Simulation summary

formula & space group & theory & remark & result & lab value \\
\hline
K₂Zn₄Mn₂Si₄O₁₅ & No. 44 & r²SCAN+U shifted to the HSE06 gap & - & refractive index at long wavelengths 1.65; electronic permittivity 2.72; refractive index at 589 nm 1.67; birefringence at long wavelengths 0.010; birefringence at 589 nm 0.009; Abbe number 47 & - \\
C₁₃H₁₃ClN₄O & No. 2 & r²SCAN+rVV10 & - & bulk modulus 13 GPa & - \\
Sr5Sn2Bi & I4/mcm & r2SCAN meta-GGA & metallic, and in good metals electrons carry most of the heat & bulk over shear modulus 1.33; longitudinal sound speed 3.50 km/s; transverse sound speed 2.15 km/s; mean sound speed 2.37 km/s; Debye temperature 210 K; minimum lattice thermal conductivity 0.39 W/(m K) & - \\
SrSn & Cmcm & r2SCAN meta-GGA & - & absorption of a small sphere in water (400 to 700 nm) 13 μm²/μm³; absorption of a small sphere in water (700 to 1350 nm) 4.1 μm²/μm³ & - \\
NaTl2PuCl6 & P21/c & r²SCAN+rVV10 & - & nearest neighbours (Pu–Cl) 2.70 Å; nearest neighbours (Na–Cl) 2.73 Å; nearest neighbours (Tl–Cl) 3.15 Å & - \\
Co₅InSe₈ & No. 12 & r2SCAN meta-GGA & - & nearest neighbours (Co–Se) 2.33 Å; nearest neighbours (In–Se) 3.29 Å & - \\
Mn₂MoO₆ & No. 136 & HSE06 hybrid DFT & - & sizes of the largest moments within atomic spheres (Mn) 3.26 μB; sizes of the largest moments within atomic spheres (Mo) 0.42 μB & - \\
telluronevskite (Bi₃TeSe₂) & No. 164 & r²SCAN+rVV10 & - & permittivity at 633 nm (ε1) 25; permittivity at 633 nm (ε2) 22 & - \\
Ca3Au4Ge4 & Immm & r2SCAN meta-GGA & - & colour CIELAB (L*) 69; colour CIELAB (a*) 3; colour CIELAB (b*) -2; colour CIELAB (C*) 4 & - \\
Na₃AgF₆ & No. 14 & r2SCAN meta-GGA & - & nearest neighbours (Ag–F) 2.06 Å; nearest neighbours (Na–F) 2.20 Å & - \\
MgIn₁₅Bi₄ & No. 123 & r²SCAN+rVV10 & - & states at the Fermi level 0.42 per eV per atom & - \\
Ta2CN & P4/mmm & r2SCAN meta-GGA & - & interband ε2 (3 eV) 3.7; interband ε2 (5 eV) 8.0 & - \\
GaAl₄Sb₅ & No. 44 & GW (G₀W₀@r²SCAN) & - & calculated band gap 1.78 eV & Al0.8Ga0.2Sb (alloy, F-43m): band gap = 1.49 eV (300 K, cast ingot, p-type 8.6e17 to 2.8e18 cm-3, optical) \\
AgCuAl2Te4 & I-4 & r²SCAN+rVV10 shifted to the HSE06 gap & - & refractive index at long wavelengths 2.78; electronic permittivity 7.74; refractive index at 589 nm 3.15; birefringence at long wavelengths 0.016; birefringence at 589 nm 0.024; onset of direct absorption at 1 per μm 2.24 eV & - \\
V₅Cr & No. 65 & r2SCAN meta-GGA & - & mean spins with what they induce (Cr) 0.94 μB & - \\
Cs₂NbTeS₂ & No. 12 & r²SCAN+rVV10 & - & field gradient Vzz (Nb) -9.64 ×10²¹ V/m²; field gradient's asymmetry (Nb) 0.77; quadrupole coupling size (Nb) 74.6 MHz; highest NQR line (Nb) 11.8 MHz; field gradient Vzz (Te) -5.68 ×10²¹ V/m²; field gradient's asymmetry (Te) 0.37 & - \\
Mn2HfTiO6 & R3 & r²SCAN+U shifted to the HSE06 gap & - & refractive index at 589 nm (across c) 2.25; refractive index at 589 nm (along c) 2.18 & - \\
LaTa₂O₆ & No. 12 & r2SCAN meta-GGA & - & absorption of a small sphere in water (400 to 700 nm) 5.9 μm²/μm³; absorption of a small sphere in water (700 to 1350 nm) 18 μm²/μm³ & - \\
WPd₆Al & No. 123 & r2SCAN meta-GGA & - & shear modulus 86.8 GPa; Young's modulus 228 GPa; Poisson ratio 0.32; density 12 g/cm³; hydrostatic bulk modulus 207 GPa; universal anisotropy index 0.39 & - \\
CrAsSe₃ & No. 62 & r²SCAN+rVV10 & - & electron effective mass 0.41 electron masses & - \\
TaRhIrPd & No. 47 & r2SCAN meta-GGA & - & colour CIELAB (L*) 82; colour CIELAB (a*) -2; colour CIELAB (b*) -1; colour CIELAB (C*) 2 & - \\
Tl₂Zr₂SnSe₆ & No. 12 & r²SCAN+rVV10 shifted to the HSE06 gap & - & calculated onset above band gap 0.36 eV; onset of direct absorption at 10 per μm 1.96 eV; direct absorption at 589 nm 17 per μm; efficiency of an ideal solar cell 0.5 μm thick by direct absorption 20.1 % & - \\
WAlGe & No. 22 & r2SCAN meta-GGA & - & quadrupole coupling size (Ge) 33.3 MHz; highest NQR line (Ge) 5.24 MHz & - \\
Ca₂RhRuO₆ & No. 14 & r2SCAN meta-GGA & - & nearest neighbours (Ru–O) 1.96 Å; nearest neighbours (Rh–O) 2.03 Å; nearest neighbours (Ca–O) 2.28 Å & - \\